DFT results

With MACE-MPA-0 (machine-learned potential), we obtain for Ti2RuOs [Fm-3m] an energy of mixing ΔE_mix (reference states: TiOs and TiRu, both in space group Pm-3m) of 0.786 meV atom⁻¹. With PBE, we obtain for Sn substituting for Bi in NaBiH6 [R-3] (1 in 4) a substitution energy of -0.56 eV. Calculations on a sheet of Sb4S3Te3 [Cm] (1 layer) with HSE06@PBE yield a calculated energy band gap of 1.20 eV. Calculations on a neutral Te-on-Mo antisite defect (TeMo) in MoTe₄W [Pmma] (supercell size: 24 atoms) with rev-vdW-DF2 yield a calculated HOMO-LUMO energy gap ΔE_HL of 0.000 eV.